Computed values

compound; symmetry; functional; ΔH_f [eV/atom]
AgCuHgGeTe4; I-4; r2SCAN+rVV10; -0.1